Computed values

* Al₂As₆Ga₂InY (Cm): HSE06@PBE calculated direct band gap 1.299 eV